Within HSE06, scandium-doped Hf0.75Zr0.25O2 in the polar Pca2_1 phase, Sc on 12.5% of cation sites with compensating V_O on 3.12% of O sites (σ = 0, Hf21Zr7Sc4O62 SQS (one configuration), monodomain, direction 1 = longest axis, direction 3 = +P defined from the fluorite structure) (remark: not checked against measurements) is found to have a piezoelectric constant e31 of -0.44 C/m², a piezoelectric constant e32 of -1.11 C/m², a piezoelectric constant e15 of -0.01 C/m² and a piezoelectric constant e24 of 0.58 C/m². wurtzite Zn0.67Mg0.33O doped with Sc (12.5% of cation sites), charge-compensated by cation vacancies (6.25% of cation sites) (fully relaxed, single Zn23Mg16Sc6O48 SQS, single domain) was studied in r2SCAN (remark: not checked against measurements), where its piezoelectric constant e31 equals -0.45 C/m², its piezoelectric constant e15 equals -0.31 C/m² and its piezoelectric constant e31,f of a clamped film equals -2.36 C/m².